Al<sub>2</sub>In<sub>2</sub>SbAs<sub>3</sub> (P-4m2), +0.75% uniaxial deformation along [001] by r²SCAN -> ΔE vs. the undeformed cell 0.273 meV atom⁻¹, tension-positive uniaxial stress 0.437 GPa
LaMn2Sb2 (P-3m1) by HSE06 -> magnetic moment 0.0 μB per atom
HgCu<sub>2</sub>Br<sub>2</sub>I<sub>2</sub> (P1) by PET-OMat-S (machine-learned potential) -> G<sub>Hill</sub> 7.73 GPa, E<sub>VRH</sub> 20.01 GPa, ν<sub>H</sub> 0.295, longitudinal sound speed in the polycrystalline material 2.201 km s⁻¹, shear sound speed (polycrystalline) 1.186 km s⁻¹, elastic-constant Debye temperature T<sub>D</sub> 124.1 K
ZnS (P6<sub>2</sub>22) by rVV10 -> ρ<sub>calc</sub> 4.366 g/cm³, avg. NN distance r<sub>NN</sub> 2.408 Å, a-axis length 3.820 Å, unit-cell edge length c 8.796 Å, ⟨d<sub>NN</sub>⟩ (Zn site, 2-fold coordination) 2.408 Å; vs measured: ZnS (α (hexagonal), P63mc): density 4.09 g/cm³ (theoretical density)